Simulation summary

compound; system; functional; result
isolated neutral Mo–Pb atom pair; for the lowest-energy unrestricted determinant found; scalar-relativistic r2SCAN; "net number of unpaired spins (1.6 Å apart) 4; net number of unpaired spins (1.8 Å apart) 4"
fourth transition state in the aqueous cleavage of the In-O bond of In(OH)2(H2O)-OIn(OH)2(H2O) (a cluster model of In2O3) by H3PO4; "3 further explicit waters, etchant at 1 mol/L, a path on which the metal first binds the new group; at this point: In-O breaks"; B3LYP-D4/C-PCM; "In-O distance (bond to the leaving group) 2.958 Å; magnitude of the imaginary frequency 105 cm-1"